Calculated properties

Na<sub>2</sub>SrSn<sub>3</sub>O<sub>8</sub> (space group R3m); r2SCAN shifted to the HSE06 gap; energy at which direct absorption first reaches 1 per micrometre: 4.07 eV; theoretical energy difference ΔE (absorption onset minus band gap): 0.52 eV; energy at which direct absorption first reaches 10 per micrometre: 5.11 eV; α<sub>dir</sub>(589 nm): 0.00 per μm; ideal solar cell efficiency η (thickness L = 0.5 μm, direct absorption): 0.2 %
C<sub>6</sub>H<sub>14</sub>N<sub>4</sub> (space group C2/c); r2SCAN+rVV10 shifted to the HSE06 gap; energy at which direct absorption first reaches 1 per micrometre: 4.29 eV; theoretical energy difference ΔE (absorption onset minus band gap): 0.07 eV; energy at which direct absorption first reaches 10 per micrometre: 4.30 eV; α<sub>dir</sub>(589 nm): 0.00 per μm; ideal solar cell efficiency η (thickness L = 0.5 μm, direct absorption): 0.0 %
NaLi<sub>2</sub>IBr<sub>2</sub> (space group Cmc2<sub>1</sub>); r2SCAN+rVV10 shifted to the HSE06 gap; energy at which direct absorption first reaches 1 per micrometre: 5.42 eV; theoretical energy difference ΔE (absorption onset minus band gap): 0.06 eV; energy at which direct absorption first reaches 10 per micrometre: 6.10 eV; α<sub>dir</sub>(589 nm): 0.00 per μm; ideal solar cell efficiency η (thickness L = 0.5 μm, direct absorption): 0.0 %
CsRbF<sub>3</sub> (space group Cm); r2SCAN shifted to the HSE06 gap; energy at which direct absorption first reaches 1 per micrometre: 3.23 eV; theoretical energy difference ΔE (absorption onset minus band gap): 0.00 eV; energy at which direct absorption first reaches 10 per micrometre: 3.36 eV; α<sub>dir</sub>(589 nm): 0.00 per μm; ideal solar cell efficiency η (thickness L = 0.5 μm, direct absorption): 2.4 %
C<sub>7</sub>H<sub>8</sub>Cl<sub>2</sub>O<sub>4</sub> (space group C2); r2SCAN+rVV10 shifted to the HSE06 gap; energy at which direct absorption first reaches 1 per micrometre: 5.52 eV; theoretical energy difference ΔE (absorption onset minus band gap): 0.21 eV; energy at which direct absorption first reaches 10 per micrometre: 6.91 eV; α<sub>dir</sub>(589 nm): 0.00 per μm; ideal solar cell efficiency η (thickness L = 0.5 μm, direct absorption): 0.0 %
Bi3TiSbO9 (space group P21); r2SCAN shifted to the HSE06 gap with spin–orbit coupling; energy at which direct absorption first reaches 1 per micrometre: 4.20 eV; theoretical energy difference ΔE (absorption onset minus band gap): 0.23 eV; energy at which direct absorption first reaches 10 per micrometre: 4.42 eV; α<sub>dir</sub>(589 nm): 0.00 per μm; ideal solar cell efficiency η (thickness L = 0.5 μm, direct absorption): 0.0 %
PbMgF<sub>4</sub> (space group Cmc2<sub>1</sub>); r2SCAN shifted to the HSE06 gap; energy at which direct absorption first reaches 1 per micrometre: 6.47 eV; theoretical energy difference ΔE (absorption onset minus band gap): 0.11 eV; energy at which direct absorption first reaches 10 per micrometre: 6.70 eV; α<sub>dir</sub>(589 nm): 0.00 per μm; ideal solar cell efficiency η (thickness L = 0.5 μm, direct absorption): 0.0 %
Ba3Sc2O5F2 (space group I4/mmm); r2SCAN shifted to the HSE06 gap; energy at which direct absorption first reaches 1 per micrometre: 5.79 eV; theoretical energy difference ΔE (absorption onset minus band gap): 0.31 eV; energy at which direct absorption first reaches 10 per micrometre: 6.06 eV; α<sub>dir</sub>(589 nm): 0.00 per μm; ideal solar cell efficiency η (thickness L = 0.5 μm, direct absorption): 0.0 %